Calculated properties

Task: estimate the LDA result for Cs2Ge2ICl2Br3 (space group P1).
Answer: crystal density 4.484 g/cm3, average nearest-neighbor distance 2.779 Å, lattice constant a 5.308 Å, b-axis lattice constant 5.577 Å, c lattice constant 10.62 Å and mean shortest distance from Cl to any other atom 2.402 Å

Task: estimate the LDA result for the P_C defect in Co2C (space group Pnnm) (x_P = 25%).
Answer: mean density of states in a window of roughly ±0.4 eV centred on EF 0.902 states/eV per atom

Task: estimate the LDA result for O1-CoO2 (space group P-3m1) (remark: doubtful: the pseudopotential, basis or grid may have caused an error).
Answer: mean density of states in a window of roughly ±0.2 eV centred on EF 0.816 states/eV per atom, degree of spin polarisation around EF -61.37 % and highest spin magnetic moment among all atomic sites 0.676 Bohr magnetons

Q: What does PBE give for Sr7Mg (space group P-6m2)?
A: The mixing enthalpy (reference states: Sr and Mg, both in space group P63/mmc) is 38.25 meV/atom.

Task: estimate the LDA result for the Bi_Se defect (next to 2 Sn and 1 Zr) in ZrSnSe4 (space group P2/m) (substitution level 1/16) (remark: doubtful: it includes the strain energy of another functional's geometry).
Answer: substitutional energy 1.2 eV

Q: What does PBE give for the Cd_Mg^{×} defect (site 1 of 3) in Mg6CdZnO8 (space group P4/mmm) (32-atom cell, μi = μi(pure element))?
A: The energy of formation is 3.8 eV.

Q: What does MACE-MPA-0 (machine-learned potential) give for HgMgS2 (space group P3m1)?
A: The average volume per atom is 25 Å^3/atom.

Task: estimate the PET-OMat-S (machine-learned potential) result for ZrMoSi (space group Fmmm) (remark: without LO-TO splitting).
Answer: highest Γ-point phonon frequency 420 1/cm

Q: What does PBE give for W2SiGe3 (space group Amm2)?
A: The formation enthalpy is 0.0 eV per atom.

Task: estimate the PBE result for a neutral N interstitial in Ti2CuAl (space group Pmmm) (32-atom cell, from the pure elements).
Answer: energy of formation -2.4 eV

Q: What does PET-OMat-S (machine-learned potential) give for the (110) TaWMo2 surface (space group Fm-3m) (thickness t = 9.0 Å)?
A: The surface energy per unit area is 2.9 J m-2.

Task: estimate the PBEsol result for the Pb_Cu defect in CuAlTe2 (space group R-3m) (substitution level 1/7) (remark: doubtful).
Answer: mean density of states in a window of roughly ±0.4 eV centred on EF 0.328 states/eV per atom

Task: estimate the r2SCAN+D3(BJ)-ATM result for the (100) InGa2As3 surface (space group Imm2) (thickness t = 6.1 Å).
Answer: electron affinity χ 4.6 eV

Q: What does PBEsol give for the (110) surface of AlN (space group F-43m) (10.8 Å film)?
A: The ionisation energy is 5.6 eV.
In the lab, AlN (P63mc) shows an ionisation energy of 9.5 eV (air-exposed epitaxial film, unchanged after sputter and anneal, synchrotron ARUPS).

Task: estimate the r2SCAN result for the Si_P defect in CaCd2P2 (space group P-3m1) (substitution level 1/12).
Answer: lattice constant a 4.294 Å, c lattice constant 7.067 Å, average bond length at the dopant site (7 nearest neighbors) 2.803 Å and change in average atomic volume 0.415 %

Q: What does LDA give for the (11-20) InGaAs2 surface (space group P3m1) (thickness t = 6.2 Å)?
A: The ionisation energy is 5.5 eV.

Q: What does LDA give for the (10-10) IrPt surface (space group R-3m) (thickness t = 5.5 Å)?
A: The surface energy per unit area is 2.7 J m-2.

Q: What does HSE06@PBE give for the (001) orthorhombic perovskite NaMgF3 surface (thickness t = 8.0 Å)?
A: The ionisation energy is 9.8 eV.

Task: estimate the PBEsol result for the (110) ScAgCdAl surface (space group F-43m) (thickness t = 4.7 Å).
Answer: mean density of states in a window of roughly ±0.2 eV centred on EF 0.737 states/eV per atom

Q: What does r2SCAN+rVV10 give for a sheet of MgP2SnS6 (space group C2) (1 layer)?
A: The theoretical bandgap energy is 2.1 eV.

Task: estimate the HSE06@PBE result for the (11-20) Pb3SSeTe surface (space group P3m1) (thickness t = 6.5 Å).
Answer: electron affinity χ 3.9 eV

Task: estimate the PBE+D3(BJ) result for a neutral Se vacancy (next to 3 W) in WMo3S6Se2 (space group P3m1) (36-atom cell).
Answer: theoretical widest band gap in the vicinity of the Fermi level 0.402 eV and theoretical HOMO-LUMO gap 0.402 eV

Q: What does PBE+D3(BJ) give for In2Ga2SSe3 (space group Cm)?
A: The formation enthalpy is -0.5 eV per atom.

Task: estimate the PBE result for the (001) Fe surface (space group Fm-3m) (thickness t = 13.6 Å) (remark: doubtful).
Answer: E_vac − EF 4.9 eV
Measurements on Fe (Im-3m) find a work function of 4.4 eV ((001) face, approximate value).